With DFT (r2SCAN), we obtain for BaGdPd2P2 (P63/mmc) a rigidity modulus of 40 GPa and a Young's modulus of 105 GPa.
Calculations on the Ca4CdSe5(11-20) surface (R3m) with DFT (r2SCAN) yield a VBM depth below vacuum of 5.24 eV.
Calculations on MnZn2Ga (P4/mmm) with DFT (r2SCAN) (remark: the magnetic order is undecided) yield a net magnetization of 0.78 Bohr magnetons per atom.
Calculations on CuZn3InS5 (P1) with r2SCAN+rVV10 yield a ρ_calc of 4.45 g/cm^3, an energy relative to competing phases of 11 meV/atom and a cohesive energy of 3.55 eV atom⁻¹.
Calculations on BaDy2PdO5 (P4/mbm) with hybrid DFT (HSE06) (remark: 4f moments left out) yield a net magnetization of 0.00 Bohr magnetons per atom.
Calculations on SrY2Se4 (Pnma) with r2SCAN+rVV10 yield a ΔH_f of -2.28 eV atom⁻¹.
Calculations on Bi6FeNb3O18 (P1) with DFT (r2SCAN) yield a maximum on-site magnetic moment of 3.75 μB, a saturation magnetization of 0.00 T and an energy by which FM order is favored over the best competing order of -6 meV per magnetic atom.
With r2SCAN+rVV10, we obtain for Mg3ZnSe4 (Pmn2_1) (temperature: 300) a max. principal κ_L (300 K, BTE, r2SCAN) of 12.04 W/m-K, an isotopically pure average lattice thermal conductivity at 300 K (r2SCAN, BTE) of 12.26 W/m-K, a four-phonon contribution to the total scattering rate of heat-carrying phonons at 300 K (BTE, r2SCAN) of 16.5 %, a phonon MFP at 50% of cumulative κ_L at 300 K from the Boltzmann transport equation with r2SCAN of 107.4 nm, an a-axis lattice thermal conductivity at 300 K (r2SCAN, phonon BTE) of 11.54 W/m-K and a lattice thermal conductivity along the b axis at 300 K (BTE, r2SCAN) of 11.28 W/m-K.
With r2SCAN, from the Fermi surface, we obtain for V2AlC MAX phase an average plasma frequency ω_p of 4.07 eV.
Calculations on TiOF (P4/mmm) (wavelength: 633, thickness: 10) with r2SCAN, for the best-conducting or the mean polarisation yield a lowest plasmon energy (best-conducting or mean polarization) of 3.13 eV.
Calculations on Sr2ZnSbP (Cmc2_1) with r2SCAN+rVV10 yield a ρ_calc of 4.54 g/cm^3, an energy relative to competing phases of -2 meV/atom and a cohesive energy of 3.45 eV atom⁻¹.
Calculations on the Sc9Ni5Ge8(012) surface (Immm) (treated as non-magnetic) with DFT (r2SCAN) yield an electron work function of 4.07 eV.